Simulation summary

Sc2AsP in R-3m was studied in r2SCAN, where its Sc–P nearest-neighbor distance equals 2.67 angstrom and its Sc–As nearest-neighbor distance equals 2.73 angstrom.
Ru$_{2}$MoGe in P4/mmm was studied in r2SCAN, where its Ru–Ge nearest-neighbor distance equals 2.55 angstrom and its Ru–Mo nearest-neighbor distance equals 2.74 angstrom.
Within r2SCAN, PdPtZn6 in Fmmm is found to have a nearest-neighbour Zn–Zn distance of 2.65 angstrom, a Pd–Zn nearest-neighbor distance of 2.68 angstrom and a Pt–Zn nearest-neighbor distance of 2.68 angstrom.
Within r2SCAN+rVV10, BNH$_{2}$F$_{2}$ in Cmc2$_{1}$ is found to have a N–H nearest-neighbor distance of 1.02 angstrom and a B–F nearest-neighbor distance of 1.40 angstrom.
ordered Hf$_{0.25}$Zr$_{0.75}$Si in Pm was studied in r2SCAN, where its nearest-neighbour Si–Si distance equals 2.46 angstrom, its Hf–Si nearest-neighbor distance equals 2.72 angstrom and its Zr–Si nearest-neighbor distance equals 2.72 angstrom.
Within r2SCAN, RaTe2O6 in Cmcm is found to have a Te–O nearest-neighbor distance of 1.83 angstrom and a Ra–O nearest-neighbor distance of 2.92 angstrom.
CdF₆MgPd in P3̄1c, No. 163 was studied in r2SCAN, where its Mg–F nearest-neighbor distance equals 1.99 angstrom, its Pd–F nearest-neighbor distance equals 2.18 angstrom and its Cd–F nearest-neighbor distance equals 2.25 angstrom.
Ti2SbP in R3m was studied in r2SCAN, where its Ti–P nearest-neighbor distance equals 2.44 angstrom and its Ti–Sb nearest-neighbor distance equals 2.82 angstrom.
LaIr3Sn2 in P6/mmm was studied in r2SCAN, where its Ir–Sn nearest-neighbor distance equals 2.66 angstrom and its La–Sn nearest-neighbor distance equals 3.37 angstrom.
In2GeI8 in C2/m was studied in r2SCAN+rVV10, where its In–I nearest-neighbor distance equals 2.69 angstrom and its Ge–I nearest-neighbor distance equals 3.00 angstrom.
Within r2SCAN+U, SrMoAsO$_{6}$ in P312 is found to have an As–O nearest-neighbor distance of 1.84 angstrom, a Mo–O nearest-neighbor distance of 1.97 angstrom and a Sr–O nearest-neighbor distance of 2.56 angstrom.
Y$_{2}$ZnGe$_{2}$ in P4/mbm was studied in r2SCAN, where its nearest-neighbour Ge–Ge distance equals 2.50 angstrom, its Zn–Ge nearest-neighbor distance equals 2.79 angstrom and its Y–Ge nearest-neighbor distance equals 2.89 angstrom.